Simulation summary

compound  case  method  remark  isotropic ¹¹⁵In hyperfine coupling [MHz]  principal ¹¹⁵In hyperfine value (smallest in size) [MHz]  principal ¹¹⁵In hyperfine value (middle in size) [MHz]  principal ¹¹⁵In hyperfine value (largest in size) [MHz]
amorphous InGaZnO4 (cooled at 3 K/ps)  In atom (neighbours O at 2.05, 2.08, 2.09, 2.26 and 2.45 Å; nearest metal Zn at 2.92 Å; 6.3 Å from the defect) at an O vacancy holding one H (charge 0; as H on metal; the missing O was bonded to 2 In and 1 Ga; nearest metals Ga at 1.7 Å, In at 2.0 Å, In at 2.4 Å, Ga at 3.3 Å and Zn at 3.4 Å)  r²SCAN  not checked against measurements; a learned potential made the glass; it may ionize in a larger cell; this method's Ga and In couplings were 30 to 70% too small in two measured radicals; the isotropic part lacks core polarization; this form is never the stable one in HSE06  298  293  294  307